Relaxed structures from a DFT study of these cases:
- a 2-atom Sb cluster on W(110), with half a layer of O in threefold hollows (2×1)
- a single Sb adatom on W(110), with half a layer of O in threefold hollows (2×1)
- a 3-atom Sb cluster on W(110), with half a layer of O in threefold hollows (2×1)
- a 4-atom Sb cluster on W(110), with half a layer of O in threefold hollows (2×1)
- a 5-atom Sb cluster on W(110), with half a layer of O in threefold hollows (2×1)
- a 6-atom Sb cluster on W(110), with half a layer of O in threefold hollows (2×1)

They can include metastable forms and reference structures, such as a clean host or a free molecule. Learned potentials proposed many of the starting structures, and made any amorphous part.

A slab (O8Sb3W64), relaxed in PBEsol with the first 32 atoms held:
75
Lattice="10.9511 0 0 -3.6504 10.3248 0 0 0 26.4" pbc="T T F"
W 0.913 1.291 2
W 3.65 1.291 2
W 6.388 1.291 2
W 9.126 1.291 2
W 0 3.872 2
W 2.738 3.872 2
W 5.476 3.872 2
W 8.213 3.872 2
W -0.913 6.453 2
W 1.825 6.453 2
W 4.563 6.453 2
W 7.301 6.453 2
W -1.825 9.034 2
W 0.913 9.034 2
W 3.65 9.034 2
W 6.388 9.034 2
W 0 0 4.235
W 2.738 0 4.235
W 5.476 0 4.235
W 8.213 0 4.235
W -0.913 2.581 4.235
W 1.825 2.581 4.235
W 4.563 2.581 4.235
W 7.301 2.581 4.235
W -1.825 5.162 4.235
W 0.913 5.162 4.235
W 3.65 5.162 4.235
W 6.388 5.162 4.235
W -2.738 7.744 4.235
W 0 7.744 4.235
W 2.738 7.744 4.235
W 5.476 7.744 4.235
W 3.634 1.293 6.415
W 2.723 3.873 6.409
W 1.802 6.458 6.41
W 0.894 9.049 6.426
W 0.903 1.308 6.471
W 6.375 1.297 6.469
W 9.106 1.3 6.479
W -0.019 3.887 6.484
W 5.462 3.869 6.461
W 8.194 3.884 6.495
W -0.932 6.469 6.493
W 4.551 6.451 6.455
W 7.286 6.46 6.494
W -1.841 9.049 6.5
W 3.648 9.04 6.478
W 6.378 9.043 6.482
W 5.403 0.107 8.598
W 1.864 2.549 8.632
W 4.486 2.665 8.599
W 0.944 5.134 8.639
W 3.556 5.255 8.579
W 0.018 7.714 8.647
W 2.63 7.823 8.595
W 10.894 0.116 8.691
W 9.992 2.67 8.729
W 6.337 5.146 8.741
W 5.42 7.717 8.723
W -0.889 10.295 8.663
W 4.587 10.318 8.738
W 7.287 2.555 8.756
W 9.052 5.255 8.772
W 8.138 7.824 8.766
O 0.607 3.513 9.836
O 3.904 8.637 9.831
O 6.782 0.842 9.868
O 1.458 0.95 9.856
O 5.79 3.441 9.868
O -0.296 6.102 9.858
O 4.841 6.053 9.858
O -1.237 8.683 9.865
Sb 6.637 8.944 10.923
Sb 8.764 3.289 11.061
Sb 7.657 5.969 11.076

A slab (O8Sb4W64), relaxed in r2SCAN+rVV10 with the first 32 atoms held:
76
Lattice="10.9511 0 0 -3.6504 10.3248 0 0 0 26.4" pbc="T T F"
W 0.913 1.291 2
W 3.65 1.291 2
W 6.388 1.291 2
W 9.126 1.291 2
W 0 3.872 2
W 2.738 3.872 2
W 5.476 3.872 2
W 8.213 3.872 2
W -0.913 6.453 2
W 1.825 6.453 2
W 4.563 6.453 2
W 7.301 6.453 2
W -1.825 9.034 2
W 0.913 9.034 2
W 3.65 9.034 2
W 6.388 9.034 2
W 0 0 4.235
W 2.738 0 4.235
W 5.476 0 4.235
W 8.213 0 4.235
W -0.913 2.581 4.235
W 1.825 2.581 4.235
W 4.563 2.581 4.235
W 7.301 2.581 4.235
W -1.825 5.162 4.235
W 0.913 5.162 4.235
W 3.65 5.162 4.235
W 6.388 5.162 4.235
W -2.738 7.744 4.235
W 0 7.744 4.235
W 2.738 7.744 4.235
W 5.476 7.744 4.235
W 9.106 1.301 6.421
W 8.196 3.885 6.433
W 7.283 6.456 6.423
W 6.376 9.038 6.421
W 0.903 1.29 6.469
W 3.644 1.301 6.51
W 6.371 1.308 6.513
W -0.001 3.875 6.486
W 2.729 3.881 6.49
W 5.459 3.882 6.53
W -0.925 6.458 6.479
W 1.812 6.461 6.486
W 4.555 6.473 6.486
W -1.832 9.028 6.481
W 0.9 9.046 6.506
W 3.636 9.053 6.499
W 10.849 0.095 8.594
W 9.935 2.662 8.623
W 9.033 5.271 8.612
W 8.14 7.823 8.632
W 7.34 2.539 8.665
W 1.789 2.55 8.742
W 6.407 5.136 8.679
W 0.917 5.167 8.729
W 3.576 5.248 8.731
W 5.521 7.697 8.663
W 2.682 7.814 8.748
W -0.954 10.316 8.75
W 4.593 10.298 8.664
W 5.377 0.047 8.807
W 4.433 2.624 8.794
W 0.002 7.722 8.79
O 0.3 3.495 9.839
O 1.207 0.88 9.867
O 6.991 0.947 9.889
O -0.53 5.99 9.88
O 5.136 6.109 9.898
O -1.516 8.621 9.889
O 4.273 8.688 9.85
O 6.13 3.487 10.004
Sb 2.89 3.86 11.073
Sb 1.519 8.259 11.147
Sb 4.019 0.562 11.261
Sb 5.469 2.966 11.903

A slab (O8Sb4W64), relaxed in r2SCAN+rVV10 with the first 32 atoms held:
76
Lattice="10.9511 0 0 -3.6504 10.3248 0 0 0 26.4" pbc="T T F"
W 0.913 1.291 2
W 3.65 1.291 2
W 6.388 1.291 2
W 9.126 1.291 2
W 0 3.872 2
W 2.738 3.872 2
W 5.476 3.872 2
W 8.213 3.872 2
W -0.913 6.453 2
W 1.825 6.453 2
W 4.563 6.453 2
W 7.301 6.453 2
W -1.825 9.034 2
W 0.913 9.034 2
W 3.65 9.034 2
W 6.388 9.034 2
W 0 0 4.235
W 2.738 0 4.235
W 5.476 0 4.235
W 8.213 0 4.235
W -0.913 2.581 4.235
W 1.825 2.581 4.235
W 4.563 2.581 4.235
W 7.301 2.581 4.235
W -1.825 5.162 4.235
W 0.913 5.162 4.235
W 3.65 5.162 4.235
W 6.388 5.162 4.235
W -2.738 7.744 4.235
W 0 7.744 4.235
W 2.738 7.744 4.235
W 5.476 7.744 4.235
W 8.195 3.871 6.444
W 7.289 6.472 6.45
W 0.892 9.025 6.438
W 0.897 1.307 6.511
W 3.639 1.304 6.463
W 6.372 1.297 6.509
W 9.109 1.292 6.472
W 0.003 3.886 6.456
W 2.73 3.886 6.481
W 5.473 3.883 6.503
W -0.919 6.459 6.482
W 1.827 6.463 6.466
W 4.564 6.464 6.508
W -1.845 9.05 6.497
W 3.64 9.035 6.483
W 6.364 9.057 6.469
W 5.359 0.041 8.644
W 9.945 2.706 8.64
W 9.043 5.253 8.633
W 10.855 0.088 8.745
W 1.844 2.566 8.721
W 4.467 2.663 8.726
W 6.434 5.122 8.692
W 0.907 5.175 8.711
W 0.003 7.734 8.702
W 5.496 7.718 8.7
W 2.635 7.825 8.676
W 8.117 7.849 8.653
W -0.903 10.303 8.693
W 4.513 10.258 8.746
W 7.366 2.545 8.756
W 3.565 5.198 8.753
O 6.626 0.84 9.875
O 1.417 0.885 9.88
O 0.456 3.518 9.937
O 6.052 3.512 9.899
O -0.563 6.09 9.853
O 5.155 6.104 9.872
O 4.094 8.604 9.891
O -1.397 8.657 9.853
Sb 9.368 1.299 10.913
Sb 2.323 6.019 11.184
Sb 3.599 3.369 11.348
Sb 0.82 3.584 11.988

A slab (O8Sb4W64), relaxed in r2SCAN+rVV10 with the first 32 atoms held:
76
Lattice="10.9511 0 0 -3.6504 10.3248 0 0 0 26.4" pbc="T T F"
W 0.913 1.291 2
W 3.65 1.291 2
W 6.388 1.291 2
W 9.126 1.291 2
W 0 3.872 2
W 2.738 3.872 2
W 5.476 3.872 2
W 8.213 3.872 2
W -0.913 6.453 2
W 1.825 6.453 2
W 4.563 6.453 2
W 7.301 6.453 2
W -1.825 9.034 2
W 0.913 9.034 2
W 3.65 9.034 2
W 6.388 9.034 2
W 0 0 4.235
W 2.738 0 4.235
W 5.476 0 4.235
W 8.213 0 4.235
W -0.913 2.581 4.235
W 1.825 2.581 4.235
W 4.563 2.581 4.235
W 7.301 2.581 4.235
W -1.825 5.162 4.235
W 0.913 5.162 4.235
W 3.65 5.162 4.235
W 6.388 5.162 4.235
W -2.738 7.744 4.235
W 0 7.744 4.235
W 2.738 7.744 4.235
W 5.476 7.744 4.235
W 3.631 1.297 6.438
W 2.721 3.878 6.438
W 1.811 6.47 6.445
W 0.892 9.047 6.444
W 0.894 1.306 6.502
W 6.376 1.295 6.487
W 9.108 1.305 6.477
W -0.015 3.89 6.506
W 5.469 3.87 6.478
W 8.202 3.88 6.497
W -0.923 6.465 6.505
W 4.56 6.457 6.488
W 7.291 6.457 6.478
W -1.833 9.043 6.495
W 3.644 9.043 6.49
W 6.376 9.04 6.465
W 5.38 0.088 8.639
W 4.469 2.673 8.627
W 3.557 5.24 8.63
W 2.641 7.835 8.642
W 10.86 0.077 8.674
W 1.842 2.558 8.692
W 0.94 5.138 8.681
W 6.38 5.127 8.734
W 9.034 5.239 8.743
W 0.024 7.73 8.692
W 5.48 7.725 8.71
W 8.111 7.827 8.709
W -0.898 10.303 8.696
W 4.572 10.293 8.711
W 7.314 2.56 8.765
W 9.933 2.638 8.754
O 4.918 6.069 9.848
O 4.072 8.642 9.85
O 6.78 0.834 9.871
O 1.341 0.908 9.854
O 5.831 3.439 9.879
O 0.525 3.521 9.875
O -0.355 6.106 9.867
O -1.335 8.688 9.866
Sb 7.65 6.269 11.149
Sb 8.891 2.446 11.421
Sb -1.319 4.896 12.688
Sb 6.947 3.99 12.783

A slab (O8Sb4W64), relaxed in RPBE with the first 32 atoms held:
76
Lattice="10.9511 0 0 -3.6504 10.3248 0 0 0 26.4" pbc="T T F"
W 0.913 1.291 2
W 3.65 1.291 2
W 6.388 1.291 2
W 9.126 1.291 2
W 0 3.872 2
W 2.738 3.872 2
W 5.476 3.872 2
W 8.213 3.872 2
W -0.913 6.453 2
W 1.825 6.453 2
W 4.563 6.453 2
W 7.301 6.453 2
W -1.825 9.034 2
W 0.913 9.034 2
W 3.65 9.034 2
W 6.388 9.034 2
W 0 0 4.235
W 2.738 0 4.235
W 5.476 0 4.235
W 8.213 0 4.235
W -0.913 2.581 4.235
W 1.825 2.581 4.235
W 4.563 2.581 4.235
W 7.301 2.581 4.235
W -1.825 5.162 4.235
W 0.913 5.162 4.235
W 3.65 5.162 4.235
W 6.388 5.162 4.235
W -2.738 7.744 4.235
W 0 7.744 4.235
W 2.738 7.744 4.235
W 5.476 7.744 4.235
W 3.635 1.306 6.507
W 9.108 1.292 6.519
W 0.004 3.885 6.506
W 2.729 3.888 6.532
W 8.195 3.872 6.495
W -0.918 6.455 6.528
W 1.825 6.462 6.512
W 7.287 6.473 6.492
W -1.847 9.05 6.542
W 0.891 9.028 6.478
W 3.639 9.034 6.531
W 6.363 9.057 6.512
W 0.895 1.308 6.561
W 6.372 1.297 6.556
W 5.472 3.883 6.553
W 4.563 6.459 6.558
W 5.352 0.051 8.725
W 9.947 2.704 8.74
W 9.044 5.263 8.716
W 2.632 7.832 8.75
W 8.112 7.849 8.733
W 10.846 0.092 8.837
W 1.83 2.571 8.818
W 7.353 2.556 8.846
W 4.465 2.663 8.812
W 6.424 5.135 8.779
W 0.909 5.168 8.82
W -0.006 7.737 8.778
W 5.486 7.723 8.786
W -0.916 10.308 8.774
W 4.505 10.268 8.832
W 3.557 5.202 8.86
O 6.616 0.834 10.006
O 1.41 0.88 10.008
O 6.054 3.527 10.03
O -0.551 6.1 9.977
O 5.153 6.119 10.006
O 4.08 8.606 10.011
O -1.4 8.658 9.971
O 0.454 3.514 10.078
Sb 9.346 1.32 11.064
Sb 2.365 5.931 11.417
Sb 3.613 3.267 11.536
Sb 0.825 3.504 12.227

A slab (O8Sb4W64), relaxed in PBEsol with the first 32 atoms held:
76
Lattice="10.9511 0 0 -3.6504 10.3248 0 0 0 26.4" pbc="T T F"
W 0.913 1.291 2
W 3.65 1.291 2
W 6.388 1.291 2
W 9.126 1.291 2
W 0 3.872 2
W 2.738 3.872 2
W 5.476 3.872 2
W 8.213 3.872 2
W -0.913 6.453 2
W 1.825 6.453 2
W 4.563 6.453 2
W 7.301 6.453 2
W -1.825 9.034 2
W 0.913 9.034 2
W 3.65 9.034 2
W 6.388 9.034 2
W 0 0 4.235
W 2.738 0 4.235
W 5.476 0 4.235
W 8.213 0 4.235
W -0.913 2.581 4.235
W 1.825 2.581 4.235
W 4.563 2.581 4.235
W 7.301 2.581 4.235
W -1.825 5.162 4.235
W 0.913 5.162 4.235
W 3.65 5.162 4.235
W 6.388 5.162 4.235
W -2.738 7.744 4.235
W 0 7.744 4.235
W 2.738 7.744 4.235
W 5.476 7.744 4.235
W 0.001 3.886 6.434
W 8.192 3.872 6.432
W 7.288 6.473 6.439
W 0.893 9.029 6.432
W 0.895 1.307 6.495
W 3.636 1.305 6.452
W 6.371 1.297 6.499
W 9.108 1.29 6.459
W 2.727 3.887 6.47
W 5.472 3.883 6.487
W -0.919 6.46 6.469
W 1.827 6.467 6.457
W 4.563 6.464 6.494
W 3.64 9.035 6.473
W -1.846 9.051 6.484
W 6.364 9.057 6.457
W 5.361 0.051 8.63
W 9.948 2.721 8.607
W 9.038 5.264 8.61
W 8.118 7.858 8.633
W 10.859 0.095 8.718
W 7.358 2.546 8.735
W 1.837 2.572 8.708
W 4.472 2.662 8.695
W 6.421 5.121 8.666
W 0.888 5.173 8.685
W 3.57 5.21 8.727
W -0.005 7.739 8.681
W 5.488 7.718 8.675
W 2.639 7.827 8.67
W -0.913 10.308 8.67
W 4.51 10.259 8.718
O -0.569 6.097 9.831
O -1.394 8.661 9.833
O 6.659 0.839 9.857
O 1.411 0.885 9.862
O 0.442 3.522 9.905
O 6.047 3.509 9.878
O 5.149 6.102 9.851
O 4.105 8.608 9.874
Sb 9.386 1.329 10.887
Sb 2.241 6.009 11.095
Sb 3.566 3.368 11.265
Sb 0.801 3.473 11.98

A slab (O8Sb4W64), relaxed in RPBE with the first 32 atoms held:
76
Lattice="10.9511 0 0 -3.6504 10.3248 0 0 0 26.4" pbc="T T F"
W 0.913 1.291 2
W 3.65 1.291 2
W 6.388 1.291 2
W 9.126 1.291 2
W 0 3.872 2
W 2.738 3.872 2
W 5.476 3.872 2
W 8.213 3.872 2
W -0.913 6.453 2
W 1.825 6.453 2
W 4.563 6.453 2
W 7.301 6.453 2
W -1.825 9.034 2
W 0.913 9.034 2
W 3.65 9.034 2
W 6.388 9.034 2
W 0 0 4.235
W 2.738 0 4.235
W 5.476 0 4.235
W 8.213 0 4.235
W -0.913 2.581 4.235
W 1.825 2.581 4.235
W 4.563 2.581 4.235
W 7.301 2.581 4.235
W -1.825 5.162 4.235
W 0.913 5.162 4.235
W 3.65 5.162 4.235
W 6.388 5.162 4.235
W -2.738 7.744 4.235
W 0 7.744 4.235
W 2.738 7.744 4.235
W 5.476 7.744 4.235
W 3.63 1.299 6.48
W 6.377 1.297 6.535
W 9.107 1.308 6.527
W 2.718 3.88 6.48
W 5.47 3.873 6.528
W 8.2 3.88 6.549
W 1.809 6.471 6.486
W 4.56 6.457 6.535
W 7.291 6.456 6.529
W -1.835 9.039 6.545
W 0.892 9.049 6.486
W 3.645 9.043 6.537
W 6.376 9.041 6.513
W 0.893 1.304 6.55
W -0.018 3.888 6.558
W -0.924 6.463 6.554
W 5.376 0.094 8.719
W 4.463 2.678 8.707
W 3.551 5.248 8.708
W 2.637 7.841 8.721
W 10.855 0.083 8.761
W 1.832 2.567 8.775
W 0.929 5.148 8.766
W 6.375 5.133 8.835
W 9.031 5.245 8.842
W 0.013 7.737 8.776
W 5.472 7.729 8.799
W 8.109 7.827 8.802
W -0.908 10.311 8.779
W 4.561 10.302 8.801
W 7.302 2.566 8.863
W 9.927 2.644 8.855
O 6.766 0.838 10.001
O 1.344 0.915 9.979
O 5.816 3.438 10.008
O 0.535 3.531 10.006
O -0.351 6.12 9.999
O 4.909 6.068 9.976
O 4.065 8.646 9.974
O -1.334 8.698 9.993
Sb 7.662 6.26 11.337
Sb 8.911 2.471 11.616
Sb 6.927 3.985 13.047
Sb -1.31 4.914 12.996

A slab (O8Sb4W64), relaxed in PBEsol with the first 32 atoms held:
76
Lattice="10.9511 0 0 -3.6504 10.3248 0 0 0 26.4" pbc="T T F"
W 0.913 1.291 2
W 3.65 1.291 2
W 6.388 1.291 2
W 9.126 1.291 2
W 0 3.872 2
W 2.738 3.872 2
W 5.476 3.872 2
W 8.213 3.872 2
W -0.913 6.453 2
W 1.825 6.453 2
W 4.563 6.453 2
W 7.301 6.453 2
W -1.825 9.034 2
W 0.913 9.034 2
W 3.65 9.034 2
W 6.388 9.034 2
W 0 0 4.235
W 2.738 0 4.235
W 5.476 0 4.235
W 8.213 0 4.235
W -0.913 2.581 4.235
W 1.825 2.581 4.235
W 4.563 2.581 4.235
W 7.301 2.581 4.235
W -1.825 5.162 4.235
W 0.913 5.162 4.235
W 3.65 5.162 4.235
W 6.388 5.162 4.235
W -2.738 7.744 4.235
W 0 7.744 4.235
W 2.738 7.744 4.235
W 5.476 7.744 4.235
W 3.631 1.3 6.429
W 2.719 3.881 6.429
W 1.81 6.471 6.435
W 0.892 9.049 6.434
W 0.892 1.305 6.489
W 6.375 1.296 6.474
W 9.107 1.307 6.465
W -0.018 3.889 6.492
W 5.468 3.872 6.466
W 8.199 3.882 6.485
W -0.924 6.464 6.491
W 4.559 6.458 6.476
W 7.291 6.458 6.468
W -1.835 9.042 6.482
W 3.643 9.043 6.478
W 6.376 9.043 6.457
W 5.38 0.097 8.618
W 4.468 2.682 8.608
W 3.554 5.25 8.611
W 2.641 7.845 8.622
W 10.861 0.087 8.658
W 1.835 2.561 8.667
W 7.3 2.563 8.742
W 9.938 2.645 8.723
W 0.929 5.14 8.657
W 6.369 5.13 8.712
W 9.039 5.246 8.72
W 0.013 7.731 8.667
W 5.473 7.729 8.688
W 8.114 7.835 8.691
W -0.906 10.305 8.669
W 4.565 10.299 8.689
O 1.354 0.91 9.834
O 4.921 6.073 9.83
O 4.075 8.645 9.83
O -1.33 8.692 9.847
O 6.785 0.839 9.855
O 5.831 3.447 9.864
O 0.529 3.518 9.854
O -0.353 6.108 9.851
Sb 7.634 6.273 11.089
Sb 8.862 2.464 11.343
Sb -1.334 4.9 12.628
Sb 6.938 4.001 12.737

A slab (O8Sb5W64), relaxed in r2SCAN+rVV10 with the first 32 atoms held:
77
Lattice="10.9511 0 0 -3.6504 10.3248 0 0 0 26.4" pbc="T T F"
W 0.913 1.291 2
W 3.65 1.291 2
W 6.388 1.291 2
W 9.126 1.291 2
W 0 3.872 2
W 2.738 3.872 2
W 5.476 3.872 2
W 8.213 3.872 2
W -0.913 6.453 2
W 1.825 6.453 2
W 4.563 6.453 2
W 7.301 6.453 2
W -1.825 9.034 2
W 0.913 9.034 2
W 3.65 9.034 2
W 6.388 9.034 2
W 0 0 4.235
W 2.738 0 4.235
W 5.476 0 4.235
W 8.213 0 4.235
W -0.913 2.581 4.235
W 1.825 2.581 4.235
W 4.563 2.581 4.235
W 7.301 2.581 4.235
W -1.825 5.162 4.235
W 0.913 5.162 4.235
W 3.65 5.162 4.235
W 6.388 5.162 4.235
W -2.738 7.744 4.235
W 0 7.744 4.235
W 2.738 7.744 4.235
W 5.476 7.744 4.235
W 9.116 1.297 6.436
W 8.203 3.885 6.435
W 7.282 6.461 6.439
W 6.371 9.041 6.434
W 0.912 1.291 6.487
W 3.647 1.3 6.501
W 6.387 1.307 6.497
W -0.002 3.875 6.478
W 2.734 3.88 6.497
W 5.46 3.884 6.52
W -0.914 6.458 6.488
W 1.818 6.464 6.485
W 4.551 6.459 6.511
W -1.836 9.039 6.486
W 0.896 9.044 6.487
W 3.637 9.048 6.511
W 10.876 0.089 8.636
W 9.959 2.678 8.613
W 9.039 5.248 8.632
W 8.115 7.833 8.614
W 7.347 2.554 8.675
W 0.922 5.122 8.737
W 6.424 5.126 8.687
W 3.561 5.24 8.74
W 0.001 7.711 8.724
W 5.503 7.703 8.691
W 2.648 7.828 8.728
W 4.609 10.291 8.693
W 5.409 0.076 8.754
W 1.837 2.546 8.753
W 4.481 2.636 8.774
W -0.899 10.275 8.798
O 1.252 0.87 9.894
O 6.991 0.955 9.874
O 0.375 3.442 9.87
O 6.042 3.508 9.886
O -0.538 6.043 9.853
O 5.125 6.077 9.885
O -1.467 8.515 9.882
O 4.169 8.669 9.876
Sb 4.256 0.016 11.21
Sb 2.165 6.315 11.203
Sb 3.353 2.756 11.37
Sb 4.122 5.043 12.842
Sb 1.384 4.125 12.861

A slab (O8Sb5W64), relaxed in r2SCAN+rVV10 with the first 32 atoms held:
77
Lattice="10.9511 0 0 -3.6504 10.3248 0 0 0 26.4" pbc="T T F"
W 0.913 1.291 2
W 3.65 1.291 2
W 6.388 1.291 2
W 9.126 1.291 2
W 0 3.872 2
W 2.738 3.872 2
W 5.476 3.872 2
W 8.213 3.872 2
W -0.913 6.453 2
W 1.825 6.453 2
W 4.563 6.453 2
W 7.301 6.453 2
W -1.825 9.034 2
W 0.913 9.034 2
W 3.65 9.034 2
W 6.388 9.034 2
W 0 0 4.235
W 2.738 0 4.235
W 5.476 0 4.235
W 8.213 0 4.235
W -0.913 2.581 4.235
W 1.825 2.581 4.235
W 4.563 2.581 4.235
W 7.301 2.581 4.235
W -1.825 5.162 4.235
W 0.913 5.162 4.235
W 3.65 5.162 4.235
W 6.388 5.162 4.235
W -2.738 7.744 4.235
W 0 7.744 4.235
W 2.738 7.744 4.235
W 5.476 7.744 4.235
W 9.106 1.297 6.42
W 6.381 9.038 6.435
W 0.901 1.289 6.464
W 3.645 1.304 6.485
W 6.377 1.305 6.509
W -0.013 3.883 6.493
W 2.721 3.868 6.469
W 5.456 3.88 6.508
W 8.193 3.894 6.458
W -0.923 6.468 6.506
W 1.818 6.461 6.47
W 4.562 6.471 6.49
W 7.292 6.457 6.465
W -1.817 9.046 6.465
W 3.646 9.049 6.497
W 0.908 9.051 6.488
W 10.867 0.093 8.598
W 9.923 2.652 8.619
W 2.74 0.012 8.736
W 1.77 2.538 8.731
W 7.324 2.554 8.683
W 0.947 5.135 8.73
W 6.362 5.108 8.733
W 3.561 5.252 8.688
W 9.041 5.255 8.721
W 0.024 7.715 8.723
W 5.521 7.713 8.717
W 2.65 7.813 8.712
W 8.116 7.841 8.659
W 4.603 10.289 8.674
W 5.386 0.071 8.777
W 4.477 2.673 8.759
O 1.268 0.863 9.877
O 6.985 0.941 9.876
O 0.24 3.456 9.855
O 6.01 3.453 9.907
O -0.401 6.043 9.885
O 4.932 6.093 9.891
O -1.361 8.667 9.933
O 4.218 8.682 9.877
Sb 2.947 3.793 10.93
Sb 7.616 6.427 10.942
Sb 4.227 0.752 11.282
Sb 1.775 8.399 11.339
Sb -1.003 8.639 11.991

A slab (O8Sb5W64), relaxed in r2SCAN+rVV10 with the first 32 atoms held:
77
Lattice="10.9511 0 0 -3.6504 10.3248 0 0 0 26.4" pbc="T T F"
W 0.913 1.291 2
W 3.65 1.291 2
W 6.388 1.291 2
W 9.126 1.291 2
W 0 3.872 2
W 2.738 3.872 2
W 5.476 3.872 2
W 8.213 3.872 2
W -0.913 6.453 2
W 1.825 6.453 2
W 4.563 6.453 2
W 7.301 6.453 2
W -1.825 9.034 2
W 0.913 9.034 2
W 3.65 9.034 2
W 6.388 9.034 2
W 0 0 4.235
W 2.738 0 4.235
W 5.476 0 4.235
W 8.213 0 4.235
W -0.913 2.581 4.235
W 1.825 2.581 4.235
W 4.563 2.581 4.235
W 7.301 2.581 4.235
W -1.825 5.162 4.235
W 0.913 5.162 4.235
W 3.65 5.162 4.235
W 6.388 5.162 4.235
W -2.738 7.744 4.235
W 0 7.744 4.235
W 2.738 7.744 4.235
W 5.476 7.744 4.235
W 9.11 1.289 6.43
W 8.197 3.889 6.437
W 7.284 6.463 6.448
W 0.913 1.302 6.454
W 3.643 1.304 6.488
W 6.381 1.301 6.507
W 0 3.88 6.486
W 2.733 3.884 6.477
W 5.468 3.884 6.52
W -0.93 6.462 6.487
W 1.806 6.452 6.458
W 4.551 6.47 6.469
W -1.837 9.044 6.506
W 0.901 9.046 6.482
W 3.643 9.049 6.495
W 6.384 9.041 6.458
W 9.937 2.65 8.613
W 9.033 5.267 8.63
W 2.742 0.025 8.725
W 10.864 0.113 8.659
W 1.775 2.546 8.72
W 7.336 2.546 8.68
W 0.933 5.139 8.741
W 6.41 5.127 8.705
W 3.575 5.262 8.682
W 0.03 7.704 8.732
W 5.458 7.684 8.7
W 2.63 7.792 8.689
W 8.104 7.802 8.709
W 4.599 10.308 8.703
W 5.382 0.08 8.764
W 4.485 2.659 8.774
O 4.062 8.633 9.841
O 1.363 0.934 9.898
O 6.972 0.953 9.896
O 0.248 3.461 9.85
O 6.043 3.498 9.887
O -0.51 6.021 9.877
O 5.065 6.068 9.896
O -1.339 8.608 9.921
Sb 2.97 3.811 10.916
Sb 6.721 8.939 10.941
Sb 4.371 0.787 11.34
Sb 1.594 8.323 11.295
Sb -1.205 9.061 11.981

A slab (O8Sb5W64), relaxed in r2SCAN+rVV10 with the first 32 atoms held:
77
Lattice="10.9511 0 0 -3.6504 10.3248 0 0 0 26.4" pbc="T T F"
W 0.913 1.291 2
W 3.65 1.291 2
W 6.388 1.291 2
W 9.126 1.291 2
W 0 3.872 2
W 2.738 3.872 2
W 5.476 3.872 2
W 8.213 3.872 2
W -0.913 6.453 2
W 1.825 6.453 2
W 4.563 6.453 2
W 7.301 6.453 2
W -1.825 9.034 2
W 0.913 9.034 2
W 3.65 9.034 2
W 6.388 9.034 2
W 0 0 4.235
W 2.738 0 4.235
W 5.476 0 4.235
W 8.213 0 4.235
W -0.913 2.581 4.235
W 1.825 2.581 4.235
W 4.563 2.581 4.235
W 7.301 2.581 4.235
W -1.825 5.162 4.235
W 0.913 5.162 4.235
W 3.65 5.162 4.235
W 6.388 5.162 4.235
W -2.738 7.744 4.235
W 0 7.744 4.235
W 2.738 7.744 4.235
W 5.476 7.744 4.235
W 8.196 3.887 6.447
W 7.288 6.461 6.449
W 0.925 1.312 6.467
W 3.645 1.303 6.476
W 6.388 1.305 6.515
W 9.118 1.303 6.455
W -0.005 3.885 6.486
W 2.739 3.892 6.45
W 5.477 3.88 6.496
W -0.934 6.465 6.491
W 1.812 6.462 6.459
W 4.542 6.463 6.497
W -1.849 9.043 6.501
W 0.9 9.043 6.479
W 3.643 9.049 6.5
W 6.375 9.037 6.453
W 9.951 2.668 8.64
W 9.023 5.258 8.641
W 5.366 0.031 8.736
W 10.849 0.094 8.687
W 7.325 2.538 8.703
W 1.827 2.571 8.68
W 4.46 2.651 8.716
W 0.93 5.137 8.706
W 6.405 5.112 8.7
W 3.559 5.223 8.661
W 0.015 7.717 8.709
W 5.464 7.677 8.687
W 2.62 7.805 8.733
W 8.081 7.822 8.713
W -0.939 10.309 8.733
W 4.586 10.295 8.705
O 0.415 3.495 9.836
O 6.936 0.923 9.888
O 1.328 1.018 9.861
O 5.971 3.507 9.871
O -0.503 6.01 9.864
O 4.98 6.017 9.857
O 4.166 8.629 9.877
O -1.349 8.533 9.957
Sb 4.094 1.005 11.123
Sb 6.758 9.146 11.104
Sb 1.674 8.543 11.309
Sb -1.053 7.868 12.024
Sb 1.752 0.097 12.627

A slab (O8Sb5W64), relaxed in r2SCAN+rVV10 with the first 32 atoms held:
77
Lattice="10.9511 0 0 -3.6504 10.3248 0 0 0 26.4" pbc="T T F"
W 0.913 1.291 2
W 3.65 1.291 2
W 6.388 1.291 2
W 9.126 1.291 2
W 0 3.872 2
W 2.738 3.872 2
W 5.476 3.872 2
W 8.213 3.872 2
W -0.913 6.453 2
W 1.825 6.453 2
W 4.563 6.453 2
W 7.301 6.453 2
W -1.825 9.034 2
W 0.913 9.034 2
W 3.65 9.034 2
W 6.388 9.034 2
W 0 0 4.235
W 2.738 0 4.235
W 5.476 0 4.235
W 8.213 0 4.235
W -0.913 2.581 4.235
W 1.825 2.581 4.235
W 4.563 2.581 4.235
W 7.301 2.581 4.235
W -1.825 5.162 4.235
W 0.913 5.162 4.235
W 3.65 5.162 4.235
W 6.388 5.162 4.235
W -2.738 7.744 4.235
W 0 7.744 4.235
W 2.738 7.744 4.235
W 5.476 7.744 4.235
W 3.641 1.297 6.425
W 2.713 3.875 6.418
W 1.809 6.47 6.433
W 0.901 9.044 6.431
W 0.896 1.313 6.501
W 6.387 1.286 6.485
W 9.116 1.299 6.502
W -0.018 3.886 6.514
W 5.463 3.872 6.467
W 8.199 3.879 6.502
W -0.926 6.47 6.516
W 4.562 6.459 6.491
W 7.294 6.462 6.493
W 3.646 9.037 6.488
W 6.376 9.042 6.485
W -1.832 9.059 6.486
W 5.396 0.074 8.631
W 4.455 2.673 8.597
W 3.534 5.224 8.618
W 2.651 7.84 8.626
W 10.881 0.083 8.749
W 1.86 2.551 8.671
W 7.268 2.561 8.742
W 0.933 5.137 8.662
W 6.33 5.125 8.741
W 0.025 7.707 8.692
W 8.15 7.852 8.708
W -0.871 10.294 8.659
W 9.923 2.659 8.804
W 9.035 5.234 8.801
W 5.509 7.722 8.755
W 4.567 10.284 8.76
O 1.507 0.918 9.855
O 6.759 0.87 9.87
O 5.809 3.446 9.869
O 4.789 6.044 9.853
O -0.315 6.098 9.901
O 4.041 8.595 9.87
O -1.282 8.699 9.876
O 0.619 3.519 9.957
Sb 7.528 6.388 10.951
Sb 9.679 0.711 11.198
Sb 8.624 3.45 11.243
Sb 0.45 3.812 12.238
Sb 0.93 1.273 12.899
